Simulation summary

CrTi₂NbN₄ (R3m) by r2SCAN -> a-axis lattice constant 3.008 Å, cell length c 29.60 Å
TaPt₂Si₃, (010) thin film, about 9 Å thick (on the ordered crystal's own axes) by PBEsol -> electronic density of states near the Fermi level (within about 0.2 eV) 0.423 states/eV per atom
Y₂H₂ClI₃ (P3m1) by HSE06+D3(BJ) -> calculated widest gap in the density of states around EF 3.870 eV, calculated energy of the lowest unoccupied state relative to the highest occupied state 3.870 eV
Li2BaGeO4 (I-42m), (100) surface, 5.4 Å film by GW (G0W0 from r2SCAN) -> calculated Eg (direct) 5.529 eV
TlHfS2Cl (P21/m) by PBEsol -> calculated bandgap energy 1.16 eV
NbPd₂Al (P4/mmm) by mBEEF -> electronic density of states near the Fermi level (within about 0.4 eV) 0.589 states/eV per atom
(001)-oriented rock-salt ScAs surface, 8.1 Å film by HSE06 (remark: doubtful: it includes the strain energy of another functional's geometry) -> surface energy γ 0.72 J/m2
Rh2Si (Pnma), (001) surface, 11.1 Å film by SCAN+rVV10 -> electronic density of states near the Fermi level (within about 0.2 eV) 0.710 states/eV per atom
Mg₂SnZnO₄ (Pm), substitutional aluminum on the tin site, 1 in 4 by PBEsol -> substitution energy E_sub -3.59 eV
(101)-oriented Hf₄FeSi surface (P4/mcc), 8.2 Å film by LDA (remark: doubtful: it includes the strain energy of another functional's geometry) -> surface energy γ 2.40 J/m2
(010)-oriented Sr₂PtI surface (P2₁/m), 8.9 Å film by HSE06 (remark: doubtful: it includes the strain energy of another functional's geometry) -> surface energy γ 0.51 J/m2
Sn₂PbMg₂Se₂Te₃ (Immm) by PBEsol (remark: doubtful: the cell and its end members may not have kept one structure) -> energy of mixing ΔE_mix (reference states: Pb₃Mg₂Se₂Te₃ and Sn₃Mg₂Se₂Te₃, both in space group Immm) 1.008 meV atom⁻¹
La6GeTe5 (C2/m) by HSE06 -> electronic density of states near the Fermi level (within about 0.4 eV) 0.421 states/eV per atom
WAlN₂ (P3m1) by PBEsol -> incompressibility 253 GPa
PtMn (P4/mmm), W substituting for Pt, 1 in 16 by HISS -> degree of spin polarisation around EF -1.49 %, total spin moment ms of the cell 1.569 μ_B
La2Al2Se (R-3m), (11-20) surface, 8.7 Å film by r2SCAN+D4 -> vacuum work function 3.42 eV